| compound | space group | case | method | remark | result |
|---|---|---|---|---|---|
| amorphous In-Ga-Zn-O (In:Ga:Zn = 2:1:3) | - | O atom (bonded to 2 Ga and 2 Zn; 3.20 Å from the defect) at interstitial H (charge +1; as a hydroxyl; nearest metals Zn at 2.3 Å, Zn at 2.5 Å, Zn at 2.5 Å, Zn at 2.6 Å and Ga at 2.8 Å) | HSE06 on r²SCAN geometries | such values missed their lab check; a learned potential made the glass; the sign means little, as η is near 1 | quadrupole coupling C_Q of ¹⁷O -2.84 MHz |
| reaction Ru(PhEt)(chd)* + O* → Ru(chd)* + cyclo[C(CH2CH3)CH(O)CHCHCHCH]* on Ru(10-15) precovered with 5.9 O per nm² | - | 1.69 nm² cell, PhEt: ethylbenzene, chd: 1,3-cyclohexadiene | harmonic transition-state theory on optB88-vdW//rev-vdW-DF2 | the same calculation in rev-vdW-DF2 missed its lab check on clean surfaces' barriers; a bond is so stretched that an adsorbate may be little more than its pieces; the layer rearranges into a higher form than its reference, and a lower one may exist; the search may have missed a lower arrangement of the layer; the barrier may be too low, as DFT didn't follow the whole path; only an estimate, as no saddle converged; may be too fast, as any rise to the separated fragments isn't counted | log10 of the forward rate constant in s⁻¹ (200 °C, per site at unit coverages) -0.7; log10 of the forward rate constant in s⁻¹ (300 °C, per site at unit coverages) 1.8; log10 of the forward rate constant in s⁻¹ (400 °C, per site at unit coverages) 3.6 |
| magnesium zinc selenide MgZnSe2 | P-4m2, #115 | Ag_Mg, an ordered alloy | DFT-HSE06 | a lower state may be missing | zero phonon line (electron capture at charge 0) 2.19 eV; relaxation energy (electron capture at charge 0) 0.26 eV; mean phonon energy (electron capture at charge 0) 27 meV; lower bound on the Huang Rhys factor (electron capture at charge 0) 9.6; classical barrier to nonradiative capture (electron capture at charge 0) 3.51 eV; emission peak if radiative (electron capture at charge 0) 1.93 eV |
| alpha-Al2O3 | R-3c, #167 | C_Al-Zn_Al associate, in its lowest form at each charge | DFT-HSE06 | not checked against measurements | relaxation volume (charge -1, Fermi level at the valence band top) 5.2 Å³; relaxation volume (charge -1, Fermi level at the conduction band bottom) -3.0 Å³ |
| Ni2Al3 | P-3m1 | (10-10) surface, D513 structure, 17.3 Å slab, relaxed in the 1×1 cell, cut between atomic planes 1.16 Å apart, with Al outermost on one side and Ni and Al on the other, on the side cut with Al outermost, for the Al atom 2.30 Å below the outermost atom | DFT-r2SCAN | - | outward displacement from the bulk site -0.06 Å; lateral displacement from the bulk site 0.00 Å; Bader charge 1.73 e; shortest Al-Ni distance 2.422 Å |
| Cd on Al sites at the Σ9 (221)[1-10] STGB in fcc Al | - | one Cd atom per 0.48 nm² of boundary, pulled along its normal at 0 K with the lateral lattice held, 80-site bicrystal 5.6 Å across at its narrowest with boundaries 14 Å apart, strain counted from the clean bicrystal's length, tension positive | RPBE | not fully relaxed | normal stress (at 18% strain) 4.3 GPa |
| a-Ta2O5 | - | reaction Ta-O + CH3OH → Ta-OCH3 + H-O of one molecule with one Ta-O bond, at one 1.97 Å bond picked for a low transition state and for a low product, with the attacked Ta bonded to 6 O, and the leaving O to 2 Ta at an angle of 171° to the bond | rev-vdW-DF2 on r²SCAN+rVV10 geometries | the same calculation in r2SCAN+rVV10 missed its lab check on reaction energies; a learned potential made the glass; other bonds change too; the search is unsure in glasses with a metal; the attacked bond doesn't fully break | reaction energy (from the free gas and the empty glass, negative if favourable) -0.39 eV |
| SiClI3 on the Mo/Si-terminated (110) surface of tetragonal MoSi2 | - | - | optB88-vdW//rev-vdW-DF2 | the same calculation in rev-vdW-DF2 missed its lab check on binding energies | harmonic free energy of adsorption at 10 Pa (200 °C) -1.79 eV; harmonic free energy of adsorption at 10 Pa (300 °C) -1.52 eV; harmonic free energy of adsorption at 10 Pa (400 °C) -1.25 eV |